Simulation summary

HSE06 ΔSCF on r2SCAN+rVV10 geometries gives a C atom (bonded to 3 H and N; one of 4 alike) of intact adsorbed Hf(NEtMe)4 on bare (-111) surface of monoclinic ZrO2 (0.75 nm⁻² coverage) (remark: not checked against measurements) a core-level C 1s binding-energy shift (relative to C bonded to 3 H and N in gaseous Hf(NEtMe)4, a mean over 4 such atoms) of -0.82 eV. PBEsol ΔSCF on r2SCAN+rVV10 geometries predicts that a C atom (in C3H8N; bonded to 3 H and N) of the adsorbed product of the step Hf(NEtMe)4 → Hf(NEtMe)3* + NEtMe* on pristine TiN (100) facet (0.86 nm⁻² coverage) (remark: not checked against measurements; the product may have lower forms; the hole is probably overscreened in this small cell) has a core-level C 1s binding-energy shift (relative to C bonded to 3 H and N in gaseous Hf(NEtMe)4, a mean over 4 such atoms, after adding the adsorbate-free surface's work function) of -1.78 eV.